rhombohedral Au5Sn (R32, #155), neutral gold vacancy (next to 10 Au and 2 Sn), 24-site supercell, μ_Sn at the Sn-rich limit by PBE (remark: doubtful: it includes the strain energy of another functional's geometry) -> defect formation energy 0.43 eV
Pt3SSe5 (P3m1) by PBE+D3(BJ) -> lattice constant a 3.741 Å, c-axis lattice parameter 14.31 Å
orthorhombic Ni2GeSi (Pmc2_1, #26), (0 1 0) facet, film thickness 16.9 Å by r2SCAN -> WF 4.42 eV
hexagonal Na3As (P6_3/mmc, #194), neutral hydrogen in an interstitial position, calculated in a cell of 24 atoms by PBE (remark: doubtful) -> net μ_spin per cell 0.424 μB, maximum spin magnetic moment on a single atom 0.036 μB
monoclinic WMo3O12 (Cm, #8), ultrathin sheet, 2-layer stack by rev-vdW-DF2 (remark: doubtful) -> electron affinity 7.68 eV
tetragonal GeSi2N4 (I-42d, #122), boron atom occupying a germanium lattice site, 1 of 4 replaced by PBE -> net μ_spin per cell 1 μB, maximum spin magnetic moment on a single atom 0.064 μB
rock salt MgO by PBE -> lattice constant a 4.250 Å, calculated density 3.488 g cm⁻³, average distance from each atom to its closest neighbor 2.125 Å, mean bond length at the Mg site for 6-fold coordination 2.125 Å; vs observed: a = 4.216 Å, density = 3.5 g/cm³ (periclase)
orthorhombic Cu3TaSe2S2 (Cmm2, #35) by GW (G₀W₀@PBE) -> calculated energy band gap 2.45 eV
Ga6TeSe5, ultrathin sheet by PBEsol -> average distance from each atom to its closest neighbor 2.472 Å, z_max − z_min of the atomic positions 4.979 Å, lattice constant a 6.584 Å, mean bond length at the Se site for 3-fold coordination 2.475 Å, mean bond length at the Te site for 3-fold coordination 2.639 Å
orthorhombic Ta2O5 (Pmmn, #59), (0 1 0) facet, film thickness 6.6 Å by PW91 -> ionization potential 5.38 eV
cubic CoCuAl (F-43m, #216), (1 1 0) facet, film thickness 5.9 Å by PBE (remark: doubtful) -> WF 4.44 eV
Co2NiSi6 (Immm) by PBE -> lattice constant a 3.801 Å, cell length b 5.394 Å, c-axis lattice parameter 11.42 Å, calculated density 4.895 g cm⁻³, average distance from each atom to its closest neighbor 2.323 Å, shortest interatomic contact 2.318 Å